Within HSE, In at the Sn position (In<sub>Sn</sub>) in hexagonal La<sub>3</sub>Y<sub>2</sub>Sn<sub>3</sub> (P6<sub>3</sub>/mcm) (1 in every 12 substituted) (remark: doubtful: it includes the strain energy of another functional's geometry) is found to have a substitution energy E<sub>sub</sub> of 0.93 eV.

Within rMS-RPBEl, Si at the Pd position (Si<sub>Pd</sub>) in delta-Pd<sub>2</sub>Al<sub>3</sub> (P-3m1) (1 in every 18 substituted) (remark: doubtful: it includes the strain energy of another functional's geometry) is found to have a substitution energy E<sub>sub</sub> of 2.64 eV.

Na at the Bi position (Na<sub>Bi</sub>) (site 2 of 2) in monoclinic SrBi<sub>2</sub>O<sub>4</sub> (C2/m) (1 in every 8 substituted) was studied in optPBE-vdW (remark: doubtful: it includes the strain energy of another functional's geometry), where its substitution energy E<sub>sub</sub> equals 2.46 eV.

Ge at the Sb position (Ge<sub>Sb</sub>) in tetragonal ordered AlP<sub>0.5</sub>Sb<sub>0.5</sub> (I-42d) (1 in every 10 substituted) was studied in HSE (remark: doubtful: it includes the strain energy of another functional's geometry), where its substitution energy E<sub>sub</sub> equals 1.65 eV.

Nb at the W position (Nb<sub>W</sub>) (site 5 of 5) in trigonal W<sub>5</sub>MoN<sub>6</sub> (P3m1) (1 in every 20 substituted) was studied in LDA (remark: doubtful: it includes the strain energy of another functional's geometry), where its substitution energy E<sub>sub</sub> equals -0.94 eV.

Within HSE, Ag at the Rh position (Ag<sub>Rh</sub>) in cubic Hf<sub>2</sub>RuRh (Fm-3m) (1 in every 8 substituted) is found to have a substitution energy E<sub>sub</sub> of 2.32 eV.

Ag at the In position (Ag<sub>In</sub>) in InTe-II (1 in every 16 substituted) was studied in SOGGA, where its substitution energy E<sub>sub</sub> equals 0.21 eV.

Mo at the Cr position (Mo<sub>Cr</sub>) in cubic CrCo<sub>7</sub> (Fm-3m) (1 in every 4 substituted) was studied in MS0 (remark: doubtful: it includes the strain energy of another functional's geometry), where its substitution energy E<sub>sub</sub> equals 0.02 eV.

Bi at the Sb position (Bi<sub>Sb</sub>) in cubic AuSnSb (F-43m) (1 in every 8 substituted) was studied in HSE (remark: doubtful: it includes the strain energy of another functional's geometry), where its substitution energy E<sub>sub</sub> equals -0.05 eV.

Mo at the Mn position (Mo<sub>Mn</sub>) in cubic TiW<sub>2</sub>Mn (F-43m) (1 in every 8 substituted) was studied in r2SCAN+rVV10, where its substitution energy E<sub>sub</sub> equals -0.21 eV.

Within GGA-PBEsol, N substituting for C (site 2 of 3) in GeSi5C5Sn (P3) (1 in 30) is found to have a substitution energy E<sub>sub</sub> of 0.06 eV.

Within GGA-PBEsol, Te substituting for Cu in Cu2HgSiS4 (Pmn21) (1 in 8) is found to have a substitution energy E<sub>sub</sub> of 2.42 eV.